DFT results

(321) CsCl-type BrCs surface; r2SCAN meta-GGA; surface energy per unit area 0.17 J/m2
(10-4) monoclinic SSc6Se2 surface (No. 14); r2SCAN meta-GGA; surface energy per unit area 0.97 J/m2
(100) monoclinic LiO6Ti3 surface (No. 8); r2SCAN meta-GGA; surface energy per unit area 1.03 J/m2
(100) orthorhombic Ag8S6Si surface (No. 33); r2SCAN meta-GGA (remark: perhaps lowered by a distortion); surface energy per unit area 0.39 J/m2